Calculated properties

Crystal, Space group, Theory, Result
anti-NiAs-type NbN, -, r2SCAN, average DOS within approximately ±0.2 eV of the Fermi level 0.183 states/eV per atom; Fermi-surface average of vF 4.377 10⁵ m/s
Ca1 Ga8 Sc1, "C2/m, #12", PBEsol, V/N 19.1 A^3/atom